Calculated properties

Formula	Space group	Theory	Result
UCe3O8	R-3m, rhombohedral	r2SCAN+U	Ce-5d N(E_F) per eV per Ce atom 0.015; Ce-4f N(E_F) per eV per Ce atom 1.66; U-6d N(E_F) per eV per U atom 0.008; U-5f N(E_F) per eV per U atom 0.097; O-2p N(E_F) per eV per O atom 0.015
AlPd2Sc3	P4/mmm, tetragonal	r²SCAN	Sc-3d N(E_F) per eV per Sc atom 0.78; Pd-4d N(E_F) per eV per Pd atom 0.28; Al-3p N(E_F) per eV per Al atom 0.44
SnGa2ZnBa	Imm2, orthorhombic	r²SCAN	Ba-5d N(E_F) per eV per Ba atom 0.23; Zn-3d N(E_F) per eV per Zn atom 0.006; Ga-4s N(E_F) per eV per Ga atom 0.038; Ga-4p N(E_F) per eV per Ga atom 0.27; Sn-5s N(E_F) per eV per Sn atom 0.064; Sn-5p N(E_F) per eV per Sn atom 0.22
Ir2Ni	Cm, monoclinic	r²SCAN	Ni-3d N(E_F) per eV per Ni atom 1.29; Ir-5d N(E_F) per eV per Ir atom 0.88
CoHf	Cmcm, orthorhombic	r²SCAN	Hf-5d N(E_F) per eV per Hf atom 0.32; Co-3d N(E_F) per eV per Co atom 0.19
Ag7SeS3	Cm	r²SCAN	Ag-4d N(E_F) per eV per Ag atom 0.16; Se-4p N(E_F) per eV per Se atom 0.62; S-3p N(E_F) per eV per S atom 0.59
InPt4Sc3	R-3m, rhombohedral	r²SCAN	Sc-3d N(E_F) per eV per Sc atom 0.47; Pt-5d N(E_F) per eV per Pt atom 0.28; In-5s N(E_F) per eV per In atom 0.11; In-5p N(E_F) per eV per In atom 0.45
AuPd2Mg3La3	P-62m, hexagonal	r²SCAN	La-5d N(E_F) per eV per La atom 1.06; La-4f N(E_F) per eV per La atom 0.13; Pd-4d N(E_F) per eV per Pd atom 0.11; Au-5d N(E_F) per eV per Au atom 0.056